Crystal	Symmetry	System	Method	Remark	Anharmonic fundamental wavenumber (along this mode alone) [cm-1]	Anharmonic first-overtone wavenumber [cm-1]	Anharmonic fundamental wavenumber (with D in place of H) [cm-1]	Anharmonic H/D wavenumber ratio	Anharmonic change of the wavenumber (from the harmonic one) [%]
zinc-blende InP	F-43m	Mg on In's site next to interstitial H, charge 0, C3v symmetry, local vibrational mode: the highest of 8, mainly a stretch of P-H	r²SCAN	the cell may be too small; the neighbours' giving way would lower it by roughly 2%	2425	4813	1746	1.389	-1.9